DFT results

formula & functional & remark & result \\
\hline
amorphous P0.7Si0.3O2.35 on 4H-SiC & r2SCAN meta-GGA & a learned potential made the glass & insulator density 1.936 g/cm³; insulator's optical permittivity 1.970 \\
ZrIr3 on Ge(110) & r²SCAN with HSE06 band edges & this method failed its lab check & electron barrier 0.47 eV; hole barrier 0.19 eV \\
F-43m CdS(110) on P-4m2 InGaAs2(100) [zincblende (110)], fit 3 & r²SCAN+rVV10 & this method missed its lab check & valence offset (film less substrate) -1.35 eV; conduction offset (film less substrate) -0.07 eV \\
AgLaOS (001) grown on cubic ZnS (110) & r²SCAN+rVV10 & - & work of separation 0.63 J/m²; shortest distance across 2.33 Å; interface dipole 0.55 eV \\
1L-BiOBr supported on Hf (0001) & r²SCAN+rVV10 with HSE06 band edges & this method failed a lab check: a barrier's change between two contacts, against spectra & hole barrier 3.792 eV \\
a-Ba$_{0.5}$Si$_{0.5}$O$_{0.91}$N$_{0.39}$/GaN insulator-semiconductor interface & r²SCAN with hybrid band edges & a learned potential made the glass & hole barrier -0.104 eV \\
film of Zr$_{2}$Ni on GaN (10$\bar{1}$0) & r2SCAN meta-GGA & - & interface energy -0.83 J/m² \\
Zn on AlSb(001) & r²SCAN with HSE06 band edges & this method failed a lab check: a barrier's change between two contacts on one III–V crystal; this method failed a lab check: a barrier's change between two nitrides or other such compounds on Si or Ge & electron barrier 1.10 eV; hole barrier 0.47 eV \\
AgAlTe$_{2}$ (110)/cubic CdSe (110) & r²SCAN+rVV10 with dielectric-dependent hybrid r²SCAN band edges & not checked against measurements & valence offset (film less substrate) 0.82 eV; conduction offset (film less substrate) 1.35 eV \\
β-Al0.25In0.5Ga1.25O3/β-Al0.25In0.25Ga1.5O3 on β-In0.5Ga1.5O3(010) & a dielectric-dependent hybrid + spin-orbit coupling & this method failed a lab check: barrier for holes & hole barrier from the first layer into the second 0.058 eV \\
crystalline Ti$_{3}$VC$_{4}$ gate electrode on a-Al$_{2}$O$_{3}$, with 4.5 interfacial O atoms per nm² & r2SCAN meta-GGA & a learned potential made the glass; this method failed its lab check & effective work function 3.786 eV \\
ZrN (100) grown on BeO (11$\bar{2}$0) & r²SCAN+rVV10 & this method failed a lab check: work of separation & work of separation 2.53 J/m² \\
a-TaYO$_{4}$/Si insulator-semiconductor interface & r2SCAN meta-GGA & a learned potential made the glass; this method failed its lab check & insulator density 6.546 g/cm³; insulator's optical permittivity 3.909 \\
WTeSe/WSe$_{2}$ vdW heterojunction & HSE06 with r²SCAN's spin-orbit shift & - & calculated lower sheet's gap 1.720 eV; calculated upper sheet's gap 1.493 eV \\
SnS/GaTe vdW heterojunction & r²SCAN+rVV10 with HSE06 band edges & this method failed a lab check: barrier for holes & hole barrier from the lower sheet into the upper -0.572 eV \\
Sr$_{3}$Sn$_{2}$O$_{7}$ (100)/perovskite CaSnO$_{3}$ (010) & r²SCAN+rVV10 with HSE06 band edges & - & valence offset (film less substrate) 0.30 eV; conduction offset (film less substrate) 0.22 eV \\